crystal & symmetry & case & method & remark & result \\
\hline
MnGa4 & R-3m & Al substituting for Ga, 1 in 24 & PBEsol & - & lattice constant a 7.801 Å; lattice constant c 4.782 Å; mean distance from the doped site to its 2 nearest neighbours 2.399 Å; change in volume per atom 0.056 % \\
(100) AuHfN surface & No. 139 & 7.7 Å film & optB88-vdW & doubtful: it includes the strain energy of another functional's geometry & surface energy 1.69 J/m2 \\
AuAg2 & P-62m & Cu substituting for Au (site 1 of 2), 1 in 9 & r2SCAN & - & lattice constant a 7.999 Å; lattice constant c 2.820 Å; mean distance from the doped site to its 11 nearest neighbours 2.783 Å; change in volume per atom -1.298 % \\
Pb4Cd3S7 & Cm & neutral Cd vacancy (site 3 of 3), 42-atom cell, from the pure elements & HSE06 & doubtful: it includes the strain energy of another functional's geometry & formation energy 2.86 eV \\
Ba4SbBiO & I4mm & - & r2SCAN+D4 & - & hole mass (harmonic mean over directions) 0.276 m_e \\
As$_4$Ir$_3$RuSc$_2$ & No. 21 & - & PBEsol & - & formation energy -0.44 eV/atom \\
(100) MnPPd surface & No. 129 & 5.4 Å film & PET-OMat-S (machine-learned potential) & - & surface energy 1.32 J/m2 \\
(100) AuLiS$_2$ surface & No. 12 & 6.7 Å film & SCAN & doubtful: it includes the strain energy of another functional's geometry & surface energy 0.23 J/m2 \\
ordered GeSe$_{0.5}$Te$_{0.5}$ & No. 160 & two-dimensional crystal, 1 layer & HSE06 & doubtful & electron affinity 3.17 eV \\
Cu$_4$MgTi & No. 216 & - & v2-sregTM & - & density of states within about 0.4 eV of the Fermi level 0.665 states/eV per atom \\
BaF$_6$Rh & No. 166 & O$_{F}$, 1 in 18 & LDA & - & density of states within about 0.4 eV of the Fermi level 0.664 states/eV per atom \\
YZr4Ru5 & P4/mmm & (110) surface, 9.2 Å film & BEEF-vdW & doubtful: it includes the strain energy of another functional's geometry & surface energy 2.11 J/m2 \\
(101) Si$_2$TaTi$_2$ surface & No. 127 & 9.0 Å film & r2SCAN & - & surface energy 2.67 J/m2 \\
Cl$_4$HNa$_5$ & No. 139 & - & PBEsol & - & mean electron effective mass 0.41 m_e \\
FePt2Ni & P4/mmm & Ir substituting for Ni, 1 in 8 & PET-OMat-S (machine-learned potential) & - & substitution energy 0.48 eV \\
(001) LaO$_4$V surface & No. 88 & 5.9 Å film & MACE-MPA-0 (machine-learned potential) & - & surface energy 0.66 J/m2 \\
(11$\bar{2}$0) HLaO surface & No. 166 & 8.0 Å film & HSE06 & - & calculated smallest direct gap 3.875 eV \\
Cs2ThCl6 & P-3m1 & - & r2SCAN & - & calculated widest gap near the Fermi level 5.207 eV; calculated gap between filled and empty levels 5.207 eV \\
(10$\bar{1}$1) Al$_2$Pd$_3$Zn$_2$ surface & No. 166 & 10.8 Å film & MACE-MPA-0 (machine-learned potential) & - & surface energy 1.27 J/m2 \\
Ir$_2$NbRu & No. 123 & neutral V$_{Ir}$, 32-atom cell, from the pure elements & LDA & doubtful: it includes the strain energy of another functional's geometry & formation energy 3.73 eV \\
Na$_9$Ta$_2$Te$_{12}$V & No. 156 & - & HSE06 & - & density 4.651 g/cm³; mean distance to the nearest neighbour 2.829 Å; lattice constant a 11.35 Å; lattice constant c 6.878 Å; mean distance from V to its 4 nearest neighbours 2.498 Å; mean distance from Ta to its 4 nearest neighbours 2.616 Å \\
InMg$_8$ & No. 139 & neutral O$_{i}$, 27-atom cell, Mg-rich & PBEsol & - & formation energy -4.03 eV \\
ClN$_5$S$_5$ & No. 15 & C$_{N}$ (site 1 of 3), 1 in 20 & r2SCAN+D3(BJ)-ATM & - & substitution energy 2.17 eV \\
(10$\bar{1}$1) Au$_4$Nb surface & No. 166 & 10.0 Å film & r2SCAN & - & density of states within about 0.2 eV of the Fermi level 0.390 states/eV per atom \\
(100) InLaMg$_2$Si surface & No. 107 & 6.6 Å film & mBEEF & doubtful & density of states within about 0.2 eV of the Fermi level 0.709 states/eV per atom \\
ordered W$_{0.25}$Mo$_{1.75}$N & No. 25 & neutral W$_{Mo}$ (site 7 of 7), 24-atom cell & r2SCAN & - & mean outward shift of the defect site's first shell of neighbours -0.014 Å; largest shift of a host atom 0.030 Å \\
Ag$_2$CdGa$_2$S$_8$Zn$_3$ & No. 1 & Cu$_{Zn}$ (site 3 of 3), 1 in 6 & DD-RSH-CAM & doubtful & calculated widest gap near the Fermi level 3.227 eV \\
Se$_7$TaTeZr$_3$ & No. 8 & neutral Zr$_{i}$, 36-atom cell & r2SCAN+D3(BJ) & - & largest shift of a host atom 0.378 Å \\
(010) Co$_5$Cr surface & No. 38 & 4.9 Å film & r2SCAN & doubtful & density of states within about 0.2 eV of the Fermi level 0.878 states/eV per atom; spin polarisation near the Fermi level -50.47 %; largest spin moment on one atom 2.088 μB \\
HfOZr$_2$ & No. 52 & neutral Zr$_{i}$, 32-atom cell & LDA & - & density of states within about 0.4 eV of the Fermi level 0.645 states/eV per atom \\
(101) FeHf$_4$Si surface & No. 124 & 8.2 Å film & LDA & doubtful: it includes the strain energy of another functional's geometry & surface energy 2.38 J/m2 \\
CuO$_6$Y$_3$ & No. 2 & - & HISS & - & calculated smallest direct gap 3.212 eV \\